First-principles data

PBEsol predicts that MgNi [P4/mmm] has a computed bandgap energy of 0.00 eV.

HSEsol gives rhombohedral yttrium silicide Y3Si2 [R-3m] a computed bandgap energy of 0.00 eV.

PBEsol gives hexagonal intermetallic NbCo5 [P-62m] a calculated density of 9.546 g cm⁻³, a mean nearest-neighbor separation of 2.454 Å, a length of lattice vector a of 4.409 Å, a lattice constant c of 4.004 Å and an average distance from the Nb site to its 12 nearest neighbors of 2.559 Å.

HSE06 gives orthorhombic NaLi2Zr3Rh3Sn3 [Imm2] (at 3 GPa) a length of lattice vector a of 4.542 Å, a b lattice parameter of 13.63 Å, a lattice constant c of 6.435 Å, a calculated density of 8.134 g cm⁻³, a mean nearest-neighbor separation of 2.753 Å and a shortest bond length from Na to its first coordination sphere of 2.800 Å.